First-principles data

GdCuS2 in P2_1/c | HSE06 | optical permittivity ε_opt: 7.57 | refractive index: 2.75 | linear birefringence: 0.091 | normal-incidence reflectance below the band gap: 0.218 | optical polarizability: 12.4 Å³ per formula unit
α-CdIn2Se4 | HSE06 | optical permittivity ε_opt: 6.39 | refractive index: 2.53 | linear birefringence: 0.030 | normal-incidence reflectance below the band gap: 0.188 | optical polarizability: 30.7 Å³ per formula unit
Cs2ZnRu(CN)6 in Fm-3m | r2SCAN (remark: has imaginary modes) | optical permittivity ε_opt: 2.95 | refractive index: 1.72 | linear birefringence: 0.000 | normal-incidence reflectance below the band gap: 0.070 | optical polarizability: 28.0 Å³ per formula unit | highest LO frequency of the IR-active modes: 2154 cm⁻¹
Ba2Zn2B6O13 in P-1 | HSE06 | optical permittivity ε_opt: 2.73 | refractive index: 1.65 | linear birefringence: 0.095 | normal-incidence reflectance below the band gap: 0.060 | optical polarizability: 24.5 Å³ per formula unit
Mg2Sn2As3P in C2 | r2SCAN and r2SCAN+rVV10 | optical permittivity ε_opt: 9.22 | ionic part of the relative permittivity: 2.41 | refractive index: 3.04 | linear birefringence: 0.118 | normal-incidence reflectance below the band gap: 0.255 | optical polarizability: 37.3 Å³ per formula unit
SrCaMgAs2 in Cmc21 | HSE06 | optical permittivity ε_opt: 7.59 | refractive index: 2.76 | linear birefringence: 0.011 | normal-incidence reflectance below the band gap: 0.218 | optical polarizability: 21.6 Å³ per formula unit
BiSe2 in C2/m | r2SCAN and r2SCAN+rVV10 | optical permittivity ε_opt: 15.0 | ionic part of the relative permittivity: 37.1 | refractive index: 3.87 | linear birefringence: 0.895 | normal-incidence reflectance below the band gap: 0.347 | optical polarizability: 16.4 Å³ per formula unit
Li2Nb4O11 in C2/c | r2SCAN (remark: has imaginary modes) | optical permittivity ε_opt: 5.44 | refractive index: 2.33 | linear birefringence: 0.101 | normal-incidence reflectance below the band gap: 0.160 | optical polarizability: 29.3 Å³ per formula unit | highest LO frequency of the IR-active modes: 910 cm⁻¹
Rb2AgNbS4 in Fddd | r2SCAN and r2SCAN+rVV10 | optical permittivity ε_opt: 4.03 | ionic part of the relative permittivity: 2.63 | refractive index: 2.01 | linear birefringence: 0.301 | normal-incidence reflectance below the band gap: 0.112 | optical polarizability: 27.7 Å³ per formula unit
BeO in P4_2/mnm | HSE06 | optical permittivity ε_opt: 2.86 | refractive index: 1.69 | linear birefringence: 0.013 | normal-incidence reflectance below the band gap: 0.066 | optical polarizability: 1.30 Å³ per formula unit [lab value: BeO (P63mc): electronic permittivity = 2.9 (from n squared), refractive index = 1.724 (at 589 nm); BeO (bromellite, P63mc): size of the birefringence = 0.015 (at 589 nm)]
GeF2 in Pnma | r2SCAN and r2SCAN+rVV10 (remark: has imaginary modes) | optical permittivity ε_opt: 2.99 | refractive index: 1.73 | linear birefringence: 0.100 | normal-incidence reflectance below the band gap: 0.071 | optical polarizability: 4.40 Å³ per formula unit | highest LO frequency of the IR-active modes: 618 cm⁻¹
1T-SnSe2 in P-3m1 | r2SCAN and r2SCAN+rVV10 | optical permittivity ε_opt: 9.21 | ionic part of the relative permittivity: 7.38 | refractive index: 3.03 | linear birefringence: 0.414 | normal-incidence reflectance below the band gap: 0.254 | optical polarizability: 13.8 Å³ per formula unit [lab value: electronic permittivity = 10.7 (in the basal plane, infrared reflectivity), refractive index = 2.88 (at 589 nm, least principal value), size of the birefringence = 0.38 (CdI2 type, single crystal, at 1000 nm)]
LuMoO4 in C2/c | HSE06 | optical permittivity ε_opt: 4.78 | refractive index: 2.19 | linear birefringence: 0.172 | normal-incidence reflectance below the band gap: 0.139 | optical polarizability: 9.38 Å³ per formula unit
ZrO2 in Pnma | HSE06 | optical permittivity ε_opt: 4.45 | refractive index: 2.11 | linear birefringence: 0.102 | normal-incidence reflectance below the band gap: 0.127 | optical polarizability: 4.53 Å³ per formula unit [lab value: ZrO2 (phase not stated): electronic permittivity = 4.8 (refractive index squared), refractive index = 2.148 (at 633 nm, bulk), size of the birefringence = 0.07]
C6H4Cl2N2Ni in Pnma | r2SCAN+rVV10 and HSE06 (remark: has imaginary modes) | optical permittivity ε_opt: 2.91 | refractive index: 1.71 | linear birefringence: 0.216 | normal-incidence reflectance below the band gap: 0.068 | optical polarizability: 17.7 Å³ per formula unit | highest LO frequency of the IR-active modes: 3219 cm⁻¹
Cs2PtH6 in Fm-3m | HSE06 | optical permittivity ε_opt: 2.61 | refractive index: 1.62 | linear birefringence: 0.000 | normal-incidence reflectance below the band gap: 0.056 | optical polarizability: 15.1 Å³ per formula unit
C5H9LuN2O8 in C222_1 | HSE06 | optical permittivity ε_opt: 2.45 | refractive index: 1.57 | linear birefringence: 0.066 | normal-incidence reflectance below the band gap: 0.049 | optical polarizability: 19.2 Å³ per formula unit
Al4B6O15 in R3 | r2SCAN | optical permittivity ε_opt: 2.58 | ionic part of the relative permittivity: 2.88 | refractive index: 1.61 | linear birefringence: 0.060 | normal-incidence reflectance below the band gap: 0.054 | optical polarizability: 20.2 Å³ per formula unit
HfZrRh2Sb2 in R3m | r2SCAN | optical permittivity ε_opt: 14.8 | ionic part of the relative permittivity: 6.30 | refractive index: 3.85 | linear birefringence: 0.003 | normal-incidence reflectance below the band gap: 0.346 | optical polarizability: 24.3 Å³ per formula unit
Pb2HgCrO6 in P-1 | HSE06 | optical permittivity ε_opt: 4.66 | refractive index: 2.16 | linear birefringence: 0.203 | normal-incidence reflectance below the band gap: 0.134 | optical polarizability: 21.4 Å³ per formula unit
MnSnS4 in P2/m | r2SCAN+rVV10 and PBEsol+U | optical permittivity ε_opt: 14.0 | ionic part of the relative permittivity: 7.05 | refractive index: 3.75 | linear birefringence: 1.107 | normal-incidence reflectance below the band gap: 0.335 | optical polarizability: 24.1 Å³ per formula unit
NbSbO4 in Pnna | r2SCAN (remark: has imaginary modes) | optical permittivity ε_opt: 5.51 | refractive index: 2.35 | linear birefringence: 0.055 | normal-incidence reflectance below the band gap: 0.162 | optical polarizability: 11.9 Å³ per formula unit | highest LO frequency of the IR-active modes: 818 cm⁻¹ [lab value: NbSbO4 (stibiocolumbite, Pna21): refractive index = 2.46 (at 589 nm, greatest principal value)]
Rb3NaW2O8 in P-3m1 | HSE06 | optical permittivity ε_opt: 2.55 | refractive index: 1.60 | linear birefringence: 0.033 | normal-incidence reflectance below the band gap: 0.053 | optical polarizability: 21.0 Å³ per formula unit
InAlO3 in Pnma | r2SCAN | optical permittivity ε_opt: 3.98 | ionic part of the relative permittivity: 16.3 | refractive index: 2.00 | linear birefringence: 0.027 | normal-incidence reflectance below the band gap: 0.110 | optical polarizability: 5.82 Å³ per formula unit
Ba2LaGaSe5 in P-1 | r2SCAN and r2SCAN+rVV10 | optical permittivity ε_opt: 5.64 | ionic part of the relative permittivity: 6.86 | refractive index: 2.37 | linear birefringence: 0.075 | normal-incidence reflectance below the band gap: 0.166 | optical polarizability: 39.7 Å³ per formula unit
Ba2CaO3 in P-3m1 | HSE06 | optical permittivity ε_opt: 3.65 | refractive index: 1.91 | linear birefringence: 0.003 | normal-incidence reflectance below the band gap: 0.098 | optical polarizability: 12.5 Å³ per formula unit
WMoS4 in P-6m2 | r2SCAN and r2SCAN+rVV10 | optical permittivity ε_opt: 11.2 | ionic part of the relative permittivity: 0.06 | refractive index: 3.35 | linear birefringence: 1.375 | normal-incidence reflectance below the band gap: 0.292 | optical polarizability: 20.0 Å³ per formula unit
Y2MnSe4 in Fd-3m | HSE06 | optical permittivity ε_opt: 5.90 | refractive index: 2.43 | linear birefringence: 0.000 | normal-incidence reflectance below the band gap: 0.174 | optical polarizability: 28.4 Å³ per formula unit
Mn3Nb6O11 in P-3m1 | r2SCAN+U and HSE06 | optical permittivity ε_opt: 6.83 | ionic part of the relative permittivity: 7.11 | refractive index: 2.61 | linear birefringence: 0.257 | normal-incidence reflectance below the band gap: 0.200 | optical polarizability: 38.7 Å³ per formula unit
Zn8Se7S in F-43m | r2SCAN | optical permittivity ε_opt: 6.28 | ionic part of the relative permittivity: 3.10 | refractive index: 2.51 | linear birefringence: 0.000 | normal-incidence reflectance below the band gap: 0.185 | optical polarizability: 54.4 Å³ per formula unit
CoPdF6 in R-3 | HSE06 | optical permittivity ε_opt: 3.91 | refractive index: 1.98 | linear birefringence: 0.100 | normal-incidence reflectance below the band gap: 0.108 | optical polarizability: 11.4 Å³ per formula unit
La2FeAlO6 in R-3 | r2SCAN+U and HSE06 | optical permittivity ε_opt: 4.62 | ionic part of the relative permittivity: 26.6 | refractive index: 2.15 | linear birefringence: 0.041 | normal-incidence reflectance below the band gap: 0.133 | optical polarizability: 15.1 Å³ per formula unit